Task: estimate the r2SCAN+rVV10 result for trigonal HfZrCrN₃ [No. 156].
Answer: magnetic moment 0.4 μB/atom

Q: What does GGA-PBE give for trigonal Nb₃VSe₈ [No. 156] (+3.38% shear strain between [0001] and [1-100])?
A: The magnetic moment is 0.1 μB/atom.

Q: What does GGA-PBEsol give for tetragonal LaFeSc₂O₆ [No. 121] (remark: not the ground state)?
A: The magnetic moment is 0.5 μB/atom.

Task: estimate the GGA-PBE result for cubic VNiSi [No. 216].
Answer: magnetic moment 0.3 μB/atom

Q: What does DFT-LDA give for tetragonal MnGeO₂ [No. 99]?
A: The magnetic moment is 0.9 μB/atom.

Task: estimate the r2SCAN meta-GGA result for tetragonal Mo₄MnFeB₄ [No. 83].
Answer: magnetic moment 0.5 μB/atom

Task: estimate the GGA-PBE result for FeCoB2 [P21/m].
Answer: magnetic moment 0.3 μB/atom

Q: What does GGA-PBE give for rhombohedral Na₃Fe₃PdO₈ [No. 166] (remark: not the ground state; doubtful: the cells may be in different spin or electronic states, so their differences needn't come from the stated change)?
A: The magnetic moment is 1.0 μB/atom.